DFT results

When the reaction CH3* + H* → CH4(g) (recombinative desorption) at the two atoms of one dimer (Si-CH3 and Si-H) on otherwise H-covered Si(001)-2×1 (2.36 nm² cell) is calculated with transition-state theory on HSE06-D3(BJ)//r2SCAN+rVV10 with a CCSD(T) cluster correction (remark: r2SCAN+rVV10 missed its lab check on barriers), the log10 of the rate coefficient for crossing the barrier, in s⁻¹, at 400 °C is -9.6, the log10 of the rate coefficient for crossing the barrier, in s⁻¹, at 600 °C is -4.3, the log10 of the rate coefficient for crossing the barrier, in s⁻¹, at 800 °C is -1.0 and the log10 of the rate coefficient for crossing the barrier, in s⁻¹, at 1000 °C is 1.3.
We ran scalar-relativistic r2SCAN on an isolated pair of neutral N and Xe atoms (lowest electronic state found, relative to the separate atoms) (remark: not checked against measurements) and found that its interatomic potential at 1.8 Å is 2.647 eV, its interatomic potential at 2 Å is 2.029 eV, its interatomic potential at 2.2 Å is 1.340 eV, its interatomic potential at 2.4 Å is 0.725 eV, its interatomic potential at 2.6 Å is 0.376 eV and its interatomic potential at 2.8 Å is 0.183 eV.
When the gas-phase dissociative electron attachment e⁻ + GaH2Et → GaHEt⁻ + H is calculated with r2SCAN-D4//ωB97X-D3(BJ) (remark: not checked against measurements), the 0 K thermochemical limit for the reaction is 2.30 eV.
When an O atom (bonded to 1 In, 2 Ga and 1 Zn; to 1 In and 2 Ga without the defect; 3.09 Å from the defect) at interstitial H (charge -1; as a hydroxyl; nearest metals Ga at 2.4 Å, In at 2.8 Å, In at 2.8 Å, Ga at 2.9 Å and Zn at 2.9 Å) in low-density a-InGaZnO4 (ρ = 5.53 g/cm³) is calculated with LAK on r2SCAN geometries (remark: such values missed their lab check; a learned potential made the glass; it may ionize in a larger cell; metals trap two of the electrons, and in HSE06 such forms are almost never as stable as charge +1; includes a lasting rearrangement of the glass), the ¹⁷O quadrupole coupling constant (C_Q) is -3.15 MHz.
We ran ωB97M-V//ωB97X-D3(BJ) on the gas-phase dissociative ionization e⁻ + TaEtCl4 → TaEtCl3⁺ (rearranged) + Cl + 2 e⁻ (remark: not checked against measurements) and found that its 0 K thermochemical limit for the reaction is 10.52 eV.
We ran r2SCAN+rVV10 on Pca21-phase Hf0.5Zr0.5O2 with scandium on 6.25% of its cation sites, 1.56% of its O sites vacant to compensate and a further 1.56% vacant without compensation (zero external stress, one special quasi-random Hf15Zr15Sc2O62 cell, domain-wall-free switching with interchange of the spacer and polar layers) (remark: not checked against measurements) and found that its total energy change on polarization reversal with the dopant configuration frozen is 18.5 meV per formula unit and its ½ΔP on switching, c-axis component is 48.4 μC/cm².
When orthorhombic Pca2_1 Hf0.5Zr0.5O2 with Ga and Sc on 3.12% and 3.12% of the cation sites and compensating V_O on 1.56% of the O sites (zero stress, single Hf15Zr15GaScO63 SQS, homogeneous polarization switching via the tetragonal phase) is calculated with r2SCAN+rVV10 (remark: this method missed its lab check; real films switch at far lower fields), the E_c,int from the path's maximum slope, forward direction is 10.8 MV/cm and the ideal coercive field from the steepest point of the switching energy profile, backward is 6.8 MV/cm.
We ran rev-vdW-DF2 on the elementary step AlH2I* + * → AlHI* + H* on Al3Ti(110) with Al termination (remark: this method missed its lab check) and found that its activation energy from the adsorbed reactant is 0.42 eV and its transition-state energy referenced to the vapour-phase reactant is -1.64 eV.
When interstitial As in zinc-blende ZnSe (space group F-43m) is calculated with HSE06 hybrid DFT (remark: a lower state may be missing; the guest may have taken a host atom's site; the host's gap may be too narrow; this method missed its lab check), the transition level ε(3+/+) measured from the VBM is 0.32 eV and the transition level ε(3+/+) measured down from the CBM is 2.10 eV.
We ran r2SCAN with HSE06 band edges on Mo_i in trigonal lithium niobate (at the chemical-potential limit giving the lowest formation energy, Δμ(Mo) = 0 eV (elemental reference)) (remark: a lower state may be missing; an unsure finite-size correction; the guest may have taken a host atom's site; not checked against measurements) and found that its E_form at the VBM (q = +6) is -18.01 eV, its E_form at the VBM (q = +5) is -15.31 eV, its E_form at the VBM (q = +4) is -12.43 eV and its E_form (E_F at midgap) is -2.92 eV.
We ran HSE06 + transition-state theory with r2SCAN prefactors on interstitial hydrogen in amorphous indium gallium oxide (In:Ga = 2:1) (mean over samples) (remark: a learned potential made the glass; the activation energy is too high, to judge by measurements) and found that its log10 of the defect diffusion coefficient in cm²/s for charge state +1 at 100 °C is -18.9, its log10 of the defect diffusion coefficient in cm²/s for charge state +1 at 200 °C is -15.2, its log10 of the defect diffusion coefficient in cm²/s for charge state +1 at 300 °C is -12.8 and its log10 of the defect diffusion coefficient in cm²/s for charge state +1 at 400 °C is -11.1.
We ran r2SCAN on HSE06 geometries on C on Si's site next to C on Si's site in β-Si3N4 (space group P63/m) (charge -1, spin 1/2, about C1 symmetry, nucleus: C with 3 N at 1.29 to 1.47 Å, part of the defect, 3.67 Å from the atom with the most spin) (remark: this charge is never the stable one; in a test radical the isotropic part was over 25% off the all-electron value) and found that its isotropic ¹³C hyperfine coupling constant is 9.54 MHz and its dipolar ¹³C hyperfine coupling constant T (A∥ = a_iso + 2T) is 4.42 MHz.
We ran HSE06 hybrid DFT on Cr_Hf in baddeleyite-type hafnium oxide (ground-state configuration in each charge state) (remark: the supercell may bias an open shell's anisotropy; not checked against measurements) and found that its hydrostatic strain-induced shift in formation energy for charge state q = 0 at ΔV/V = -1.5% is -80 meV, its hydrostatic strain-induced shift in formation energy for charge state q = 0 at ΔV/V = +1.5% is 84 meV, its formation energy at -2% (001) biaxial strain relative to the unstrained crystal, q = 0 is -412 meV, its formation energy at +2% (001) biaxial strain relative to the unstrained crystal, q = 0 is 300 meV, its formation energy change ΔE_form of the defect in charge state 0 (uniaxial stress ∥ [100], -1% strain) is -32 meV and its formation energy change ΔE_form of the defect in charge state 0 (uniaxial stress ∥ [100], +1% strain) is 36 meV.
When a shorted capacitor of wurtzite Zn0.67Mg0.33O (0001) between N-ended NbN(111) electrodes (8 cation planes thick, ordered alloy with zigzag chains of the rarer cation, rock-salt NbN strained to fit the film, abrupt single-domain model) is calculated with r2SCAN+rVV10 (remark: not checked against measurements; an electrode reconstructed; a band edge is near the Fermi level in r2SCAN+rVV10, so carriers may spill into the film), the polarisation along the film normal at mid-thickness as a proportion of its bulk value is 100 %.
We ran r2SCAN meta-GGA on an O atom (bonded to 3 Ga; 2.71 Å from the defect) at an O vacancy holding one H (charge +1; as H on metal; the missing O was bonded to 3 Ga; nearest metals Ga at 1.7 Å, Ga at 1.9 Å, Ga at 2.0 Å, Zn at 3.5 Å and Zn at 3.5 Å) in amorphous indium gallium zinc oxide with an atomic ratio of In:Ga:Zn = 1:3:2 (remark: such values missed their lab check; a learned potential made the glass) and found that its ¹⁷O quadrupole coupling constant (C_Q) is 6.23 MHz and its electric field gradient asymmetry parameter is 0.57.
When an isolated pair of neutral Be and Ag atoms (lowest electronic state found) is calculated with scalar-relativistic r2SCAN, the highest occupied molecular orbital energy at a separation of 0.9 Å is -3.77 eV, the highest occupied molecular orbital energy at a separation of 1 Å is -3.84 eV, the highest occupied molecular orbital energy at a separation of 1.1 Å is -3.92 eV, the highest occupied molecular orbital energy at a separation of 1.2 Å is -3.99 eV, the highest occupied molecular orbital energy at a separation of 1.3 Å is -4.06 eV and the highest occupied molecular orbital energy at a separation of 1.4 Å is -4.12 eV.
We ran PBEsol ΔSCF on r2SCAN+rVV10 geometries on a C atom (in C2H4O; bonded to 3 H and C) of reacted MeCHO (turned into C3H7O (with CH3 from the slab, on Si)) on SiO2 (amorphous, Si-CH3 coverage 4.1 nm⁻²) (adsorbed at a surface density of 0.69 × 10¹⁴ per cm²) (remark: its lab check passed, but had no case like this; one small patch, and a learned potential made the glass; other products may be lower) and found that its C 1s core ionization energy (relative to the vacuum level of the surface with no adsorbate, calibrated using one experimental peak) is 289.58 eV.
We ran r2SCAN+rVV10 on a BaTiO3(001) thin-film capacitor (polar tetragonal P4mm phase) with Co-terminated CoAl(001) electrodes at zero bias (short circuit) (16 cation planes thick, ending in TiO2 below and BaO above, CsCl-type CoAl strained to fit the film, abrupt single-domain model, polarized away from the top interface, planes counted from the interface that the polarization points away from) (remark: not checked against measurements) and found that its mean net Bader charge on the cations of cation layer 7 is 1.56 e, its mean net Bader charge on the cations of cation layer 8 is 2.30 e, its mean net Bader charge on the cations of cation layer 9 is 1.56 e, its mean net Bader charge on the cations of cation layer 10 is 2.30 e, its mean net Bader charge on the cations of cation layer 11 is 1.56 e and its mean net Bader charge on the cations of cation layer 12 is 2.30 e.
We ran rev-vdW-DF2//r2SCAN+rVV10 on EtCOOH adsorbed on hydroxylated monoclinic ZrO2(-111), with 4.5 bridging OH per nm² (0.75 intact molecules per nm²) (remark: not checked against measurements; at best metastable, as a reacted form is lower in r2SCAN+rVV10; a bond of the surface opens) and found that its E_ad (negative values indicate attraction to the surface) is -1.37 eV.
When MoO(NH2)Cl4* → MoO(HCl)(NH)Cl3* on the Mo/N-terminated β-Mo2N(001) surface is calculated with rev-vdW-DF2 (remark: this method puts whole depositions too far uphill), the ΔE of reaction with adsorbates at infinite separation is 1.09 eV.
We ran r2SCAN meta-GGA on the wurtzite polymorph of ZnO (coherently strained (0001) film, +3% biaxial, one polarization domain) (remark: not checked against measurements) and found that its stress-form piezoelectric constant (e33) is 1.77 C m⁻², its stress-form piezoelectric constant (e31) is -0.38 C m⁻², its stress-form piezoelectric constant (e15) is -0.38 C m⁻² and its piezoelectric stress constant e31,f of a clamped thin film is -1.52 C m⁻².
When the intrinsic Frank partial in cubic indium arsenide (space group F-43m) (1/3⟨111⟩ partial dislocation, line along ⟨110⟩, fault in the (111) plane, core configuration of lowest energy found, periodic dipoles with 16 Å between cores) is calculated with HSE06 on r2SCAN geometries (remark: not checked against measurements; the cell has little or no gap, so it may not be converged; a split core, whose energy depends on the cell), the average line energy of the As- and In-terminated dislocation cores, sum of core, elastic strain and fault terms is 0.705 eV/Å.
We ran B2GP-PLYP-D3(BJ)//ωB97X-D3(BJ) on the gas-phase dissociative ionization e⁻ + NiH(acac) → Ni(acac)⁺ + H + 2 e⁻ (acac: acetylacetonato) (remark: not checked against measurements) and found that its 0 K thermochemical limit for the reaction is 9.50 eV.
We ran PBE0-D3(BJ)//ωB97X-D3(BJ) on the gas-phase dissociation IrH3 → IrH2 + H (remark: not checked against measurements) and found that its bond dissociation energy (BDE) at 0 K is 3.07 eV.
We ran RPBE on the coincidence interface of tetragonal MoSi2(110) with N-terminated wurtzite AlN(000-1) (commensurate 4:9 interface supercell, rotated 0.1°, AlN strained -2.8%/-3.1%) (remark: the same calculation in r2SCAN missed its lab check; an idealized interface; a lower structure may exist) and found that its work of adhesion, W_ad is 3.42 J/m² and its separation energy of the interface, with interfacial atoms staying on their original sides is 4.32 J/m².
When an In atom (with a share of the trapped electrons; neighbours O at 2.12, 2.24, 2.31, 2.33 and 2.33 Å; nearest metal Zn at 2.84 Å; 2.01 Å from the defect) at an O vacancy (charge 0; the missing O was bonded to 3 In and 1 Zn; nearest metals In at 2.0 Å, In at 2.0 Å, In at 2.7 Å, Zn at 2.7 Å and Zn at 2.9 Å) in amorphous In-Zn-O with In:Zn = 1:3 is calculated with LAK on r2SCAN geometries (remark: such values missed their lab check, which had only other elements; a learned potential made the glass; it may ionize in a larger cell), the ¹¹⁵In C_Q is -183 MHz and the electric field gradient asymmetry parameter is 0.49.
We ran r2SCAN meta-GGA on a free-standing 1.28 nm diameter [010] nanowire of NiSi (space group Pnma) (36 atoms per repeat, as Ni18Si18) and found that its mean change in bond length after relaxation, relative to the as-cut structure is -1.6 % and its greatest width of the nanowire between atomic centres is 11.9 Å.
We ran ωB97M-V//ωB97X-D3(BJ) on gaseous ZrF3(OH2) (name: aquatrifluorozirconium) (remark: not checked against measurements) and found that its EA (adiabatic) is 0.69 eV.
We ran r2SCAN-D4//PBE0-D3(BJ) on the gas-phase reaction [TaMe5]2 → 2 TaMe5 (remark: not checked against measurements; the dimer is a loose pair) and found that its heat of dissociation at 298 K is 9.5 kJ mol⁻¹.
We ran r2SCAN meta-GGA on an O atom (bonded to 1 In and 3 Zn; 2.77 Å from the defect) at an O vacancy holding one H (charge -1; as H on metal; the missing O was bonded to 3 In and 1 Zn; nearest metals In at 1.9 Å, Zn at 2.3 Å, In at 2.3 Å, In at 2.5 Å and In at 3.7 Å) in amorphous indium gallium zinc oxide with an atomic ratio of In:Ga:Zn = 5:1:3 (remark: such values missed their lab check; a learned potential made the glass; it may ionize in a larger cell; metals trap two of the electrons, and in HSE06 such forms are almost never as stable as charge +1) and found that its ¹⁷O quadrupole coupling constant (C_Q) is 2.89 MHz and its electric field gradient asymmetry parameter is 0.26.
We ran r2SCAN+rVV10 on a full inhibitor layer of methoxytrimethylsilane (bound by SiMe3(OMe) → SiC4H11O* + ½ H2) on pristine Ru(0001) (2.5 molecules per nm² in a 1.57 nm² surface cell) (remark: a molecule has in effect broken) and found that its largest gap diameter with the least tightly bound molecule missing is 5.7 Å, its fractional coverage based on van der Waals radii is 0.92, its largest opening diameter is 1.0 Å and its mean h_top of the molecules, measured from the surface is 5.0 Å.
We ran r2SCAN on r2SCAN+rVV10 geometries on an N atom (in C2H6N; bonded to 2 C, and to 2 Co of the surface) of the adsorbed product of the step SiMe3* → SiMe2* + Me* (earlier: SiMe3(NMe2) dissociates at its bond to NMe2) on bare Co(0001) surface (adsorbed at a surface density of 1.19 × 10¹⁴ per cm²) (remark: the product may have lower forms) and found that its ground-state Bader charge of N is -1.12 e, its N Bader charge (core-hole state, incl. hole charge) is -1.16 e and its Bader electrons gained by the adsorbate upon core-hole creation (overestimates the charge transfer) is 0.67.